At the DFT (r2SCAN) level, the Ir3TiMg2(110) surface in Cmmm shows a work function of 4.08 eV.
According to DFT (r2SCAN), Ir2Sc2O7 in Fd-3m has a largest atomic moment of 0.49 μB, a magnetisation of 0.19 T, a size of the spin polarisation at Fermi level of 99 % and a lead of parallel spins over the best other order of 7 meV per magnetic atom.
At the DFT (r2SCAN) level, CuHg2BS4 in I-4 shows a shear modulus of 30 GPa and a Young's modulus of 79 GPa.
At the r²SCAN+rVV10 level, Ag2In2Se3S in C2 shows a density of 5.61 g/cm³, an energy above competing phases of 2 meV/atom and a cohesive energy of 3.36 eV/atom.
At the DFT (r2SCAN) level, TbPt7Ge2 in I4/mmm shows a bulk modulus of 190 GPa.
According to r²SCAN+rVV10, FeSn23Ge8Te32 in Cm has a net magnetic moment of 0.00 μB/atom.
According to r²SCAN+rVV10, the Ga2Te3(010) surface in Cc has a semilocal electron affinity of 4.04 eV and a semilocal ionisation energy of 4.98 eV.
At the r²SCAN+rVV10 level, InAsSe in Pbam shows a density of 5.51 g/cm³, an energy above competing phases of 21 meV/atom and a cohesive energy of 3.24 eV/atom.
At the band alignment in G0W0 (on r²SCAN's bands) level, the ordered SiTe0.25Se0.75(001) surface in Pmn21 shows an ionisation energy by G0W0 of 4.75 eV and an electron affinity by G0W0 at the most stable face of 4.49 eV.
At the hybrid DFT (HSE06) level, TmP5 in P21/m (remark: 4f levels left out) shows a calculated least direct gap of 1.29 eV and a calculated band gap with spin-orbit coupling of 0.65 eV.
At the DFT (r2SCAN) level, the Cu3BSe4(111) surface in I-42m shows a surface energy of 0.48 J/m2.
According to DFT (r2SCAN), the GaAu(011) surface in Pnma (remark: on (011), next to Ga) has a barrier to splitting adsorbed CO2 in r2SCAN of 1.48 eV, a barrier to splitting gaseous CO2 in r2SCAN of 1.375 eV and a transition-state energy for splitting CO2 in r2SCAN of 1.37 eV.